Ti3Mn2Pt [P4/mmm] by r2SCAN -> ħω_p 3.3 eV, root-mean-square Fermi velocity 0.54 ×10⁶ m/s, ħω_ln 18 meV, α²F(ω)/ω-weighted RMS phonon energy 24 meV, electron-phonon coupling constant λ times mean square phonon energy 61 meV², energy below which phonons contribute 50% of the EPC constant λ 21 meV